Computed values

cubic MgV4S8 [F-43m] | r2SCAN | E_f -1.2 eV atom⁻¹
monoclinic CsSr(N3)3 [C2/c] | r2SCAN | E_f -0.2 eV atom⁻¹
trigonal Rb3TlMn2Cl9 [P-3m1] | r2SCAN+U+rVV10 | E_f -1.8 eV atom⁻¹
hexagonal MoRuP [P-62m] | r2SCAN | E_f -0.5 eV atom⁻¹
orthorhombic SrMg2ZnF8 [Cmmm] | r2SCAN | E_f -3.5 eV atom⁻¹
rhombohedral Y2SbTe [R-3m] | r2SCAN+rVV10 | E_f -1.5 eV atom⁻¹
rhombohedral PaHBrCl [R3m] | r2SCAN+rVV10 | E_f -1.4 eV atom⁻¹
cubic Co2IrGa [F-43m] | r2SCAN | E_f -0.1 eV atom⁻¹
Cs2Ni3PdF12 [R-3m] | r2SCAN+U | E_f -2.3 eV atom⁻¹
rhombohedral La2PdAl3 [R-3m] | r2SCAN | E_f -0.7 eV atom⁻¹
tetragonal Ti4MnFe3 [P4/mmm] | r2SCAN | E_f -0.2 eV atom⁻¹
Rb4SeS [P4/mmm] | r2SCAN+rVV10 | E_f -1.2 eV atom⁻¹
orthorhombic La5Ni2Au2 [Cmce] | r2SCAN | E_f -0.5 eV atom⁻¹
tetragonal CaYPd5P2 [P4/mmm] | r2SCAN | E_f -0.9 eV atom⁻¹
tetragonal Li2TlTaS4 [I-42m] | r2SCAN | E_f -1.2 eV atom⁻¹
cubic CoZn7 [Fm-3m] | r2SCAN | E_f 0.0 eV atom⁻¹